DFT results

At the r²SCAN ΔSCF on r²SCAN+rVV10 geometries level, a V atom (in Cl2H2NV; bonded to N and 2 Cl, and to O of the surface) of the adsorbed product of the step O-VCl3* + NH3 → O-VCl2(NH2)* + HCl (earlier: VCl4 binds at O-H and loses Cl as HCl) on OH-terminated α-cristobalite SiO2(101) bearing 4.9 single Si–OH groups per square nanometer (coverage 0.61 × 10¹⁴ cm⁻²) (remark: not checked against measurements; the product may have lower forms; about the mean of a spin-split line; less sure for a transition metal in a compound) shows an initial-state contribution to the V 2p3/2 XPS shift relative to V bonded to O and 3 Cl in the isolated VOCl3 molecule of -1.54 eV.